Simulation summary

Compound  Space group  Case  Theory  Remark  Result
Y2CI2  No. 164  V_I⁰ defect, 45-atom host supercell  r2SCAN+D3(BJ)  -  mean outward shift of the defect site's first shell of neighbours 0.103 Å; largest shift of a host atom 0.104 Å
Ti3GeO8  P2  neutral Ge-on-Ti antisite (site 1 of 3), 24-atom cell  HSE06 hybrid DFT  -  mean outward shift of the defect site's first shell of neighbours -0.039 Å; largest shift of a host atom 0.051 Å
Ni4PtCoFe6  No. 8  Pt_Ni⁰ defect (site 1 of 4), 36-atom host supercell  r2SCAN meta-GGA  -  mean outward shift of the defect site's first shell of neighbours 0.055 Å; largest shift of a host atom 0.085 Å
ZnMg2O3  No. 40  V_Zn⁰ defect, 24-atom host supercell  r2SCAN meta-GGA  -  mean outward shift of the defect site's first shell of neighbours 0.232 Å; largest shift of a host atom 0.269 Å
IrPt2CuAl8  C222  neutral Pt vacancy (next to 8 Al and 2 Ir), 36-atom cell  r2SCAN meta-GGA  -  mean outward shift of the defect site's first shell of neighbours -0.062 Å; largest shift of a host atom 0.161 Å
ZnBa2S3  No. 62  V_Ba⁰ defect (10-fold site), 48-atom host supercell  r2SCAN meta-GGA  -  mean outward shift of the defect site's first shell of neighbours 0.018 Å; largest shift of a host atom 0.170 Å
Ag6AuPd  No. 187  Au_Ag⁰ defect (site 1 of 2), 24-atom host supercell  r2SCAN meta-GGA  -  mean outward shift of the defect site's first shell of neighbours 0.002 Å; largest shift of a host atom 0.007 Å
V2Nb3C2N3  No. 156  v_N⁰ defect (next to 6 Nb), 40-atom host supercell  r2SCAN meta-GGA  -  mean outward shift of the defect site's first shell of neighbours 0.022 Å; largest shift of a host atom 0.024 Å
Pb3SSe2  No. 15  Se_Pb⁰ defect (site 2 of 2), 36-atom host supercell  HSE06 hybrid DFT  -  mean outward shift of the defect site's first shell of neighbours 0.050 Å; largest shift of a host atom 0.390 Å
Mg2NiAl3  P63/mmc  neutral Mg vacancy, 36-atom cell  r2SCAN meta-GGA  -  mean outward shift of the defect site's first shell of neighbours -0.010 Å; largest shift of a host atom 0.132 Å
HgCd2Mg3Te6  No. 156  Cd_Hg⁰ defect, 48-atom host supercell  r2SCAN meta-GGA  -  mean outward shift of the defect site's first shell of neighbours -0.007 Å; largest shift of a host atom 0.008 Å
Bi2Sr4O  No. 11  V_Sr⁰ defect (site 2 of 3), 28-atom host supercell  HSE06 hybrid DFT  -  mean outward shift of the defect site's first shell of neighbours 0.121 Å; largest shift of a host atom 0.819 Å
Ge7Si5  No. 6  V_Ge⁰ defect (site 5 of 7), 24-atom host supercell  r2SCAN meta-GGA  -  mean outward shift of the defect site's first shell of neighbours -0.301 Å; largest shift of a host atom 0.464 Å
V2BaF6  No. 162  v_V⁰ defect, 27-atom host supercell  r2SCAN meta-GGA  not the ground state  mean outward shift of the defect site's first shell of neighbours 0.408 Å; largest shift of a host atom 0.474 Å
Ti2HfSiO8  No. 10  V_O⁰ defect (next to 2 Hf and 1 Ti), 48-atom host supercell  r2SCAN meta-GGA  -  mean outward shift of the defect site's first shell of neighbours 0.076 Å; largest shift of a host atom 0.162 Å
AgPd2Mg  No. 123  V_Mg⁰ defect, 32-atom host supercell  r2SCAN meta-GGA  -  mean outward shift of the defect site's first shell of neighbours -0.019 Å; largest shift of a host atom 0.056 Å
Hf3Ti4TaN8  R-3m  neutral Ti-on-Hf antisite, 32-atom cell  r2SCAN meta-GGA  -  mean outward shift of the defect site's first shell of neighbours -0.029 Å; largest shift of a host atom 0.092 Å
PtRh5  No. 189  V_Rh⁰ defect (next to 2 Pt and 10 Rh), 36-atom host supercell  r2SCAN meta-GGA  -  mean outward shift of the defect site's first shell of neighbours -0.048 Å; largest shift of a host atom 0.062 Å
ordered TaW0.5Mo0.5C2  No. 156  Ta_W⁰ defect, 32-atom host supercell  r2SCAN meta-GGA  -  mean outward shift of the defect site's first shell of neighbours 0.036 Å; largest shift of a host atom 0.039 Å
SnZnCa2  No. 123  Ca_Sn⁰ defect, 32-atom host supercell  r2SCAN meta-GGA  -  mean outward shift of the defect site's first shell of neighbours 0.143 Å; largest shift of a host atom 0.283 Å
Cr5NaSe8  No. 12  V_Se⁰ defect (site 1 of 4), 28-atom host supercell  r2SCAN meta-GGA  -  mean outward shift of the defect site's first shell of neighbours 0.051 Å
ZrCu6Ga6  C2/m  neutral Cu vacancy (site 1 of 2), 26-atom cell  r2SCAN meta-GGA  -  mean outward shift of the defect site's first shell of neighbours -0.061 Å; largest shift of a host atom 0.132 Å
LaZnSbO  R-3m  neutral Zn vacancy, 32-atom cell  r2SCAN meta-GGA  -  mean outward shift of the defect site's first shell of neighbours -0.125 Å; largest shift of a host atom 0.212 Å
Fe2ZrSr3O9  No. 164  V_Sr⁰ defect (site 1 of 2), 45-atom host supercell  r2SCAN meta-GGA  -  mean outward shift of the defect site's first shell of neighbours 0.091 Å; largest shift of a host atom 0.103 Å
Ir5Ge7  I4mm  neutral Ir-on-Ge antisite (site 3 of 3), 36-atom cell  r2SCAN meta-GGA  -  mean outward shift of the defect site's first shell of neighbours 0.131 Å; largest shift of a host atom 0.261 Å
HfPdSi  Pnma  neutral Pd-on-Hf antisite, 24-atom cell  r2SCAN meta-GGA  -  mean outward shift of the defect site's first shell of neighbours -0.017 Å; largest shift of a host atom 0.081 Å
TiNbV  P4/nmm  neutral Nb vacancy, 24-atom cell  r2SCAN meta-GGA  -  mean outward shift of the defect site's first shell of neighbours -0.056 Å; largest shift of a host atom 0.171 Å
W4Nb3  No. 146  W_Nb⁰ defect, 35-atom host supercell  r2SCAN meta-GGA  -  mean outward shift of the defect site's first shell of neighbours -0.012 Å; largest shift of a host atom 0.022 Å
ZrPbK2Se4  No. 10  K_Zr⁰ defect, 32-atom host supercell  r2SCAN meta-GGA  -  mean outward shift of the defect site's first shell of neighbours 0.411 Å; largest shift of a host atom 0.456 Å
Zn5Hg2Se2Te5  No. 1  Te_Se⁰ defect (next to 4 Zn), 28-atom host supercell  r2SCAN meta-GGA  -  mean outward shift of the defect site's first shell of neighbours 0.133 Å; largest shift of a host atom 0.156 Å
LaZn2GaGe  P4/nmm  neutral Ga vacancy, 40-atom cell  r2SCAN meta-GGA  -  mean outward shift of the defect site's first shell of neighbours -0.094 Å; largest shift of a host atom 0.097 Å
Y5S6  No. 12  V_Y⁰ defect (site 2 of 3), 33-atom host supercell  r2SCAN meta-GGA  -  mean outward shift of the defect site's first shell of neighbours 0.054 Å; largest shift of a host atom 0.096 Å